First-principles data

| compound | space group | system | theory | remark | result |
|---|---|---|---|---|---|
| HfCuAl5 | P4/mmm | neutral copper-on-hafnium antisite (Cu_Hf), supercell of 28 atoms | r²SCAN-L | - | electronic density of states near the Fermi level (within about 0.4 eV) 0.373 states/eV per atom |
| Ba6Ga5O | R-3c | - | SOGGA11 | doubtful: the average over energy may be far from the value at the Fermi level itself, and can even change the other way | electronic density of states near the Fermi level (within about 0.4 eV) 0.466 states/eV per atom |
| Nb2VW | P4/mmm | neutral niobium vacancy (Vac_Nb), supercell of 32 atoms | r²SCAN+SOC | not the ground state; doubtful | electronic density of states near the Fermi level (within about 0.4 eV) 1.189 states/eV per atom |
| Hf2RuSi2 | C2/m | - | HSE06 hybrid DFT | - | electronic density of states near the Fermi level (within about 0.4 eV) 0.312 states/eV per atom |
| Ta3NbRu12 | Im-3m | - | HSE06 hybrid DFT | - | electronic density of states near the Fermi level (within about 0.4 eV) 0.850 states/eV per atom; G_H 148.6 GPa; Hill Young's modulus E_H 384.8 GPa; energy relative to the composition-weighted average of NbRu3 and TaRu3 in their Pm-3m forms -0.480 meV/atom; ν (Hill average) 0.294; v_L (polycrystal) 6.161 km/s |
| Hf5ZrC2N4 | P-3m1 | - | WC | - | electronic density of states near the Fermi level (within about 0.4 eV) 0.253 states/eV per atom |
| PdPtSn | P21/m | - | mBEEF | - | electronic density of states near the Fermi level (within about 0.4 eV) 0.254 states/eV per atom |
| TiPt4S3Se7 | P3m1 | iodine at the sulfur position (I_S) (site 1 of 3), substitution level 1/9 | rVV10 | - | electronic density of states near the Fermi level (within about 0.4 eV) 0.381 states/eV per atom |
| La2Ta2O5Se2 | I4/mmm | - | r²SCAN+SOC | doubtful: the average over energy may be far from the value at the Fermi level itself, and can even change the other way | electronic density of states near the Fermi level (within about 0.4 eV) 0.340 states/eV per atom |
| Sc5Ge3 | P63/mcm | ruthenium at the germanium position (Ru_Ge), substitution level 1/12 | HSE06 hybrid DFT | - | electronic density of states near the Fermi level (within about 0.4 eV) 0.383 states/eV per atom |
| Zr6C3O2 | C2/m | - | DFT-LDA | - | electronic density of states near the Fermi level (within about 0.4 eV) 0.306 states/eV per atom |
| YSc2Zn | P4mm | - | r²SCAN+SOC | - | electronic density of states near the Fermi level (within about 0.4 eV) 1.283 states/eV per atom |